DFT results

- polar orthorhombic (Pca21) HfO2 with Nb on 12.5% of the cation sites and N on 6.25% of the anion sites, stress-free, one quasi-random Hf28Nb4O60N4 cell: PBEsol (remark: not checked against measurements) mean optical permittivity 5.66
- mono-H-terminated Si(100)-(2×1) (one H bonded to each dimer atom), etch step (*Si)Si(OH)3 + H2O(g) → *SiH + Si(OH)4(g) (H2O breaking the last Si-Si back bond; once the site has reacted with 2 H2O), 1.18 nm² cell: ωB97M-V//r2SCAN+rVV10 with a CCSD(T) cluster correction (remark: r2SCAN+rVV10 missed its lab check on barriers; a higher saddle may lie on the way) activation barrier (from the adsorbed state) 1.59 eV, transition-state energy (relative to the separated reactants) 1.17 eV, reverse barrier (from the adsorbed products) 2.65 eV
- gas-phase ion-pair formation e⁻ + SnMeBr → SnBr⁺ + CH3⁻ + e⁻: PBE0-D3(BJ)//ωB97X-D3(BJ) (remark: not checked against measurements) thermochemical threshold energy at 0 K 9.48 eV
- SiH2 adsorption complex on OH-covered amorphous HfO2, with 6.7 OH groups/nm², coverage 0.84 per nm², intact: r2SCAN+rVV10 (remark: not checked against measurements; one small patch, and a learned potential made the glass; at best metastable, as a reacted form is lower in r2SCAN+rVV10; a bond of the surface opens) adsorption energy (negative if bound) -0.96 eV
- monoclinic ZrO2, hydrogen–fluorine defect pair (H_i–F_i), charge +1, spin 1/2, about C1 symmetry, nucleus: Zr with 7 O at 2.07 to 2.24 Å, 2.19 Å from the atom with the most spin: PBEsol on HSE06 geometries (remark: the isotropic part lacks core polarization) axial ⁹¹Zr hyperfine coupling b (A∥ = a + 2b) 0.52 MHz
- gaseous V(NEtMe), name: (ethylmethylamido)vanadium: ωB97X-D3(BJ) V-N distance 1.873 Å
- gas-phase dissociative electron attachment e⁻ + Mo(NtBu)2H2 → Mo(NtBu)H2 + NtBu⁻: PBE0-D3(BJ)//ωB97X-D3(BJ) (remark: not checked against measurements; the double hybrid and the other functionals disagree) thermochemical threshold energy at 0 K 4.71 eV
- bare W(110), (cyclopentadienyl)tris(dimethylamido)hafnium adsorbed on a full inhibitor layer of benzenethiol (bound by PhSH → C6H5* + S* + ½ H2; 2.0 per nm²), 1.48 nm² cell, gas at 10 Pa: transition-state theory on optB88-vdW//r2SCAN+rVV10 (remark: not checked against measurements; with estimated vibrations) log10 of the equilibrium fractional coverage by the intact molecule, ignoring reactions (250 °C) -4.9
- a regular C-C bond with added 2 H near the interface of SiO2 on the polar faces of 4H-SiC (model 4), 1.1 Å into the 4H-SiC from interface 1, the Si face, (0001), of 4H-SiC against SiO2: HSE06 (remark: one site in one model; the defect moves or rebonds away from this site; not checked against measurements) passivation reaction energy (negative if exothermic) exchanging atoms with H2 molecules (Fermi level at mid-gap of 4H-SiC) -0.10 eV
- silanol-terminated SiO2 (α-cristobalite, (101) face) with 4.9 single ≡Si–OH sites per nm², C atom (in C12H15HfO; bonded to H, 2 C and Hf; one of 8 alike) of the adsorbed product of the step O-Hf(MeCp)2(OMe)* + H2O → O-Hf(MeCp)2(OH)* + MeOH (earlier: Hf(MeCp)2Me(OMe) binds at O-H and loses Me as CH4), coverage 0.61 per nm²: PBEsol ΔSCF on r2SCAN+rVV10 geometries (remark: not checked against measurements; the product may have lower forms) core-level C 1s binding-energy shift (relative to C bonded to H, 2 C and Hf in gaseous Hf(MeCp)2Me(OMe), 1.42, 1.42 and 2.50 Å from its heavy neighbours) 0.42 eV
- the reaction CH4* → CH3* + H* on Ru(0001): harmonic transition-state theory on r2SCAN+rVV10//rev-vdW-DF2 (remark: the same calculation in rev-vdW-DF2 missed its lab check on barriers) log10 of the forward rate constant in s⁻¹ (200 °C) 6.1, log10 of the forward rate constant in s⁻¹ (300 °C) 6.9, log10 of the forward rate constant in s⁻¹ (400 °C) 7.6, log10 of the backward rate constant in s⁻¹ (300 °C, per site at unit coverages) 3.1, log10 of the reaction probability per collision from the gas (300 °C) -4.0
- CH3C(C)O(a) → CH2C(C)O(a) + H(a) on the Mo(110) facet: optB88-vdW//rev-vdW-DF2 (remark: not checked against measurements) reaction energy (each species adsorbed separately) -0.20 eV
- gaseous RhMeCl⁻, anion of: chloro(methyl)rhodium: ωB97M-V//ωB97X-D3(BJ) ground-state spin multiplicity 3
- low-density a-InGaZnO4 model with ρ = 4.75 g·cm⁻³, O atom (neighbours Ga at 1.83 Å (which has 3 O), In at 2.03 Å (5 O), Zn at 2.10 Å (4 O); 3.14 Å from the defect) at an O vacancy (charge 0; the missing O was bonded to 1 In, 1 Ga and 1 Zn; nearest metals In at 1.6 Å, Ga at 1.7 Å, Zn at 1.8 Å, In at 3.7 Å and Zn at 4.0 Å): LAK on r2SCAN geometries (remark: such values missed their lab check; a learned potential made the glass) quadrupole coupling C_Q of ¹⁷O -4.61 MHz, field-gradient asymmetry η 0.66
- polar orthorhombic HfO2(001) thin film (space group Pca2_1) with silicon-terminated NiSi2(001) top and bottom electrodes shorted together, 8 cation planes thick, fluorite-type NiSi2 strained to fit the film, abrupt single-domain model, polarization counted from cubic fluorite: r2SCAN+rVV10 (remark: not checked against measurements) lower principal strain of the electrode to fit the film (positive if tensile) -6.7 %, higher principal strain of the electrode to fit the film (positive if tensile) -2.8 %
- Si + Cr system (two neutral atoms in free space), lowest electronic state found, head-on collision, by centre-of-mass energy: scalar-relativistic MP2 (remark: not checked against measurements) distance of closest approach (at 3000 eV) 0.2914 Å
- Pmmn Cu3Al(100) with one adsorbed N atom per cell, 92 Å² surface cell, with the a axis shorter than b: r2SCAN + Boltzmann transport (remark: this method missed its lab check on pure metals) diffuseness 1 - p of electron scattering (share of drift momentum lost, 0 if specular) 0.548, added resistivity times thickness per surface of a thick film (averaged over current directions) 9.18 μΩ cm nm, added resistivity times thickness per surface of a thick film (current along [001]) 8.53 μΩ cm nm, added resistivity times thickness per surface of a thick film (current along [010]) 9.82 μΩ cm nm, diffuse-scattering cross-section per defect 40.8 Å², rise in resistivity times thickness over the clean surface's, scaled to one defect per nm² 6.82 μΩ cm nm
- BH2Cl(ads) on Co(0001): optB88-vdW//rev-vdW-DF2 (remark: the same calculation in rev-vdW-DF2 missed its lab check) adsorption energy (negative if bound) -1.86 eV, formation energy (against BH3(g), HCl(g) and H2(g)) -2.82 eV
- MoF5* + H* → MoF4* + HF* on the Si-terminated (10-11) surface of hexagonal MoSi2: rev-vdW-DF2 (remark: this method missed its lab check; the surface itself rearranges) activation barrier from the separately adsorbed reactants 1.68 eV
- β-Ga2O3, tantalum substitutional on gallium (TaGa), charge +2, on the Ga site with 6 O at 1.94 to 2.07 Å: r2SCAN Bader charge of O (mean over 2 atoms 1.9 Å from the defect's centre) -1.25 e, Bader charge of O (mean over 2 atoms 2.0 Å from the defect's centre) -1.28 e, Bader charge of O (mean over 2 atoms 2.1 Å from the defect's centre) -1.31 e, Bader charge of Ga (mean over 2 atoms 3.1 Å from the defect's centre) 2.00 e, Bader charge of Ga (mean over 2 atoms 3.2 Å from the defect's centre) 2.00 e, Bader charge of O (one atom 3.3 Å from the defect's centre) -1.29 e
- dissociative electron attachment to gas-phase InBr2I yielding InBrI⁻ + Br: ωB97M-V//ωB97X-D3(BJ) (remark: not checked against measurements) thermochemical threshold energy at 0 K -0.21 eV
- amorphous In-Zn oxide (In:Zn = 2:1), O atom (bonded to 3 In; 3.32 Å from the defect) at an O vacancy holding one H (charge -1; as H on metal; the missing O was bonded to 3 In; nearest metals In at 2.0 Å, In at 2.0 Å, In at 2.2 Å, In at 3.3 Å and In at 3.8 Å): r2SCAN (remark: such values missed their lab check; a learned potential made the glass; the structure isn't a minimum in HSE06; it may ionize in a larger cell; metals trap two of the electrons, and in HSE06 such forms are almost never as stable as charge +1; includes a lasting rearrangement of the glass) quadrupole coupling C_Q of ¹⁷O 4.94 MHz, field-gradient asymmetry η 0.89
- amorphous InGaZnO_x (In/Ga/Zn molar ratio 5/1/3), Zn atom (bonded to 4 O at 1.95 to 2.05 Å), defect-free, quenched sample 1: r2SCAN (remark: such values missed their lab check; a learned potential made the glass) quadrupole coupling C_Q of ⁶⁷Zn 17.3 MHz, field-gradient asymmetry η 0.43
- amorphous InGaZnO_x (In/Ga/Zn molar ratio 3/1/2), In atom (neighbours O at 2.08, 2.10, 2.17, 2.17 and 2.25 Å; nearest metal In at 2.98 Å; 2.09 Å from the defect) at an O vacancy (charge +1; the missing O was bonded to 2 In and 1 Ga; nearest metals In at 1.9 Å, In at 2.1 Å, Ga at 2.3 Å, In at 3.3 Å and In at 3.7 Å): HSE06 on r2SCAN geometries (remark: a learned potential made the glass; it may ionize in a larger cell; this form is never the stable one in HSE06) net s spin on the atom (in its PAW sphere) 0.038 electrons, net p spin on the atom (in its PAW sphere) 0.039 electrons, net d spin on the atom (in its PAW sphere) 0.013 electrons
- one added water molecule (whole or as two hydroxyls) in amorphous In-Zn oxide (In:Zn = 1:3), at a site beside a void where it rests at charge 0 as two hydroxyls, with O bonded to Zn at 2.00 Å, Zn at 2.02 Å, Zn at 2.04 Å, and O bonded to In at 2.16 Å, Zn at 2.21 Å, Zn at 2.26 Å, Fermi level at the conduction band minimum, against water vapour: DD-PBE0 (remark: a learned potential made the glass; not checked against measurements, and a related check on crystals missed; without dispersion; one site in one model) formation energy (charge 0) -0.79 eV
- gas-phase reaction ZrMe4 + NH3 → ZrMe3(NH2) + CH4: ωB97M-V//PBE0-D3(BJ) (remark: not checked against measurements) reaction enthalpy at 298 K -114.6 kJ/mol, Gibbs energy of reaction at 298 K and 1 bar -117 kJ/mol, Gibbs energy of reaction at 500 K and 1 bar -119 kJ/mol, Gibbs energy of reaction at 700 K and 1 bar -121 kJ/mol
- F on O's site in amorphous In-Ga-Zn oxide (In:Ga:Zn = 1:4:1), charge -1, as a fluoride ion, with two electrons trapped near it, with F bonded to Zn at 2.02 Å, Zn at 2.05 Å, In at 2.35 Å: r2SCAN (remark: a learned potential made the glass) highest harmonic wavenumber of the defect's atoms, with the host held 337 cm-1, Bader charge of that F -0.82 e
- ZB InP, titanium substitutional on indium (TiIn), in its lowest form at each charge: DD-r2SCAN transition level above valence band (+1/0) 0.73 eV, pressure coefficient of the transition level's height above the valence band (+1/0) 5 meV/GPa, pressure coefficient of the transition level's depth below the conduction band (+1/0) 83 meV/GPa [experimental value: InP (F-43m): defect level below the conduction band = 0.63 eV (for Ti, deep donor, Ti3+/Ti4+ transition)]
- free-standing HfO2 slab (parent phase: polar orthorhombic Pca21, orientation: (100), cation layers: 6), polar axis c, 1×2 cell, bare, doped with 1 La for Hf and 1 interstitial H per 51 Å² cell, dopants in the second cation layer: one-shot HSE06 on r2SCAN+rVV10 orbitals and geometries (remark: not checked against measurements; includes a lasting rearrangement of the host; includes a move of the H to the surface) solution energy (taking up hexagonal La2O3 and H2O and giving off monoclinic HfO2) 0.419 eV per La
- reaction Ru(chd)(CO)3(g) + 3 [AlH(CH3)2]2(g) → RuAl6(s) + chd(g) + 3 CO(g) + 6 CH3(g) + 6 CH4(g), chd: 1,3-cyclohexadiene: optB88-vdW//rev-vdW-DF2 (remark: this method missed its lab check, putting depositions too far uphill) electronic reaction energy 9.88 eV, reaction free energy with each gas at 1 bar (200 °C) 2.21 eV, reaction free energy with each gas at 1 bar (300 °C) 0.70 eV, reaction free energy with each gas at 1 bar (400 °C) -0.78 eV
- wurtzite-type Al0.83Sc0.17N containing O at 12.5% of anion sites and charge-balancing cation vacancies at 4.17% of cation sites, stress-free, one quasi-random Al38Sc8N42O6 cell: r2SCAN+rVV10 (remark: this method missed its lab check) electromechanical coupling kt² 15.1 %
- ScCp2Cl adsorbed on Sc/Si-terminated ScSi(010) (axes c < a < b): detailed balance with unit sticking on optB88-vdW//rev-vdW-DF2 (remark: the same calculation in rev-vdW-DF2 missed its lab check on binding energies) log10 of the desorption rate constant in s⁻¹ (200 °C) -8.8, log10 of the desorption rate constant in s⁻¹ (300 °C) -4.0, log10 of the desorption rate constant in s⁻¹ (400 °C) -0.8